Calculated properties

ZnAl2S4 (zinc aluminum sulfide) [R-3m], gap: HSE06, wavelength: 589, thickness: 500
functional: r2SCAN
calculated Kane energy EP of the lowest direct interband transition: 0.00 eV

ScNb4C5 [I4/m]
functional: r2SCAN
net magnetic moment μ: 0.00 μ_B/atom

ReTe2 (rhenium ditelluride) [P-1]
functional: rev-vdW-DF2
heat of formation: -0.05 eV atom⁻¹

BaAuSi [P2_13]
functional: r2SCAN
heat of formation: -0.70 eV atom⁻¹

4Hb-TaSe2 [P63/mmc], wavelength: 633, thickness: 200
functional: PBEsol
CIELAB chroma C*ab: 13
solar absorptance of a flat surface: 60 %
T_vis (daylight, 200 nm thick film): 1 %
width of the photon-energy interval showing hyperbolic behaviour: 0.00 eV
633 nm reflectivity contrast between light polarizations: 6 points

MgGa2Te2S2 [R-3m]
functional: r2SCAN+rVV10
mass density: 4.42 g/cm^3
cohesive energy: 3.59 eV atom⁻¹

YScSe3 [Cmcm]
functional: r2SCAN+D4
mean atomic volume: 23.4 Å³/atom

Cu4InSn [F-43m]
functional: r2SCAN
heat of formation: 0.04 eV atom⁻¹

PdAs [Pm-3m]
functional: r2SCAN
mass density: 9.33 g/cm^3
E_compound − E_competing phases: 239 meV/atom
cohesive energy: 3.61 eV atom⁻¹
density of states at the Fermi energy: 0.43 per eV per atom

SrPdS [Cmcm]
functional: r2SCAN
mean atomic volume: 22.5 Å³/atom

Na3Sm2(BO3)3 [Ima2]
functional: HSE06
remark: 4f levels left out
calculated E_gap: 5.64 eV

Hg4Cl3 [C2/m]
functional: r2SCAN+rVV10
heat of formation: -0.62 eV atom⁻¹